Simulation summary

Calculations on ScSi$_{2}$ (scandium disilicide) in Fm$\bar{3}$m, #225 with PBEsol yield a DOS near E$_{F}$ (about ±0.2 eV) of 0.495 states/eV per atom, an average electron speed at the Fermi level of 7.585 10⁵ m/s and a ΔE relative to Cmcm of 660.5 meV per atom.
Calculations on CoMoTa in I4mm, #107 with vdW-DF-cx yield a DOS near E$_{F}$ (about ±0.2 eV) of 1.341 states/eV per atom, an average electron speed at the Fermi level of 2.702 10⁵ m/s, a spin polarization P close to the Fermi level of -2.11 % and a maximum local spin moment of 0.923 Bohr magnetons.
With HSE06, we obtain for HfTiMoPd in P4mm (+3.6% biaxial strain in the (001) plane, other dimensions held) a DOS near E$_{F}$ (about ±0.2 eV) of 0.497 states/eV per atom and an average electron speed at the Fermi level of 5.539 10⁵ m/s.
Calculations on InCa$_{5}$ in C2/m, #12 with HSE06 (remark: doubtful) yield a DOS near E$_{F}$ (about ±0.2 eV) of 0.617 states/eV per atom.